Simulation summary

We ran DFT-r2SCAN on Nb2WRe5N12 (space group P321) (no spin) and found that its theoretical band-gap energy is 0.0 eV.
When monoclinic Ag47S24I (space group P2/m) is calculated with r²SCANh, the theoretical band-gap energy is 2.1 eV.
When trigonal MgWN2 (space group P3_1) is calculated with DFT-r2SCAN, the theoretical band-gap energy is 1.3 eV.
We ran DFT-HSE06 on monoclinic Hf18Sn5SbO48 (space group P2) and found that its theoretical band-gap energy is 2.7 eV.
When Ni4IrN (space group Cmmm) is calculated with DFT-r2SCAN, the theoretical band-gap energy is 0.0 eV.
We ran an optimally tuned hybrid with spin-orbit coupling on monoclinic Be2GaPN4 (space group Pc) and found that its theoretical band-gap energy is 7.2 eV.
We ran GW (G0W0@r²SCAN) on CrVO4-type thallium(III) phosphate (start: r²SCAN) and found that its theoretical band-gap energy is 3.2 eV.
We ran r²SCAN+rVV10 on rhombohedral MgInSi2Te6 (space group R3) and found that its theoretical band-gap energy is 0.0 eV.
We ran r²SCANh on monoclinic Cu15In8Al8RhS32 (space group P2) and found that its theoretical band-gap energy is 1.7 eV.
When orthorhombic ordered BeTe0.25S0.75 (space group Pmn2_1) is calculated with DFT-HSE06, the theoretical band-gap energy is 3.9 eV.
When tetragonal Ba2MgH2O2 (space group I4/mmm) is calculated with DFT-HSE06, the theoretical band-gap energy is 4.1 eV.
We ran DFT-HSE06 on orthorhombic Na5AuO3 (space group Ibam) and found that its theoretical band-gap energy is 3.3 eV.
When Rb31BaAcTi7O32 (space group P1) is calculated with r²SCANh, the theoretical band-gap energy is 3.1 eV.
We ran HSE06 with spin-orbit coupling on tetragonal HgAl2SiAs4 (space group I-4) and found that its theoretical band-gap energy is 1.3 eV.
When rhombohedral Ca3MgS4 (space group R-3m) is calculated with DFT-HSE06, the theoretical band-gap energy is 3.5 eV.
When NaSiO(OH)3 (space group P-31c) is calculated with r²SCAN+rVV10, the theoretical band-gap energy is 5.9 eV.
When orthorhombic Ge7As5 (space group Pbam) is calculated with DFT-HSE06, the theoretical band-gap energy is 1.8 eV.
We ran r²SCAN+rVV10 on orthorhombic Nb3Mo2In2B5 (space group Cmcm) and found that its theoretical band-gap energy is 0.0 eV.
When monoclinic CaAg8Cd2MnGe4Te8Se8 (space group C2) is calculated with r²SCAN+rVV10, the theoretical band-gap energy is 0.4 eV.
When monoclinic Zn3TeSe2 (space group Cc) is calculated with r²SCAN+rVV10, the theoretical band-gap energy is 1.7 eV.
We ran G0W0 with spin-orbit coupling on orthorhombic CdSe2 (space group Pnnm) and found that its theoretical band-gap energy is 1.0 eV.
When monoclinic Bi6CuZr6S19Cl5 (space group P2_1/m) is calculated with DFT-HSE06, the theoretical band-gap energy is 1.6 eV.
When monoclinic Sr3Sn2Se5 (space group C2/m) is calculated with DFT-HSE06, the theoretical band-gap energy is 1.5 eV.
We ran GW (G0W0@r²SCAN) on rhombohedral scandium oxyhydroxide (ScO(OH)) (space group R-3m) and found that its theoretical band-gap energy is 6.9 eV.
In the lab, Ga2O3 (monoclinic, C2/m) shows a band gap of 4.9 eV. When monoclinic gallium oxide (Ga2O3) (space group C2/m) is calculated with DFT-HSE06, the theoretical band-gap energy is 2.7 eV.
When monoclinic PbTiO4 (space group P2_1/c) is calculated with DFT-HSE06, the theoretical band-gap energy is 2.3 eV.
We ran PBE0 on trigonal Ni6V2O9 (space group P-31m) and found that its theoretical band-gap energy is 3.6 eV.
We ran DFT-HSE06 on monoclinic Ba24IrO(BO2)(BO3)7P7 (space group Cm) and found that its theoretical band-gap energy is 1.2 eV.
We ran HSE06+D3 on Cd5(SH)2S3BrCl (space group Cm) and found that its theoretical band-gap energy is 2.6 eV.
When triclinic sodium teflate (NaTeOF5) (space group P-1) is calculated with DFT-HSE06, the theoretical band-gap energy is 4.3 eV.
We ran DFT-HSE06 on orthorhombic Tl2TiNb12O33 (space group Cmmm) and found that its theoretical band-gap energy is 3.3 eV.
We ran DFT-HSE06 on monoclinic Na4PtHf4N6 (space group P2/m) and found that its theoretical band-gap energy is 0.0 eV.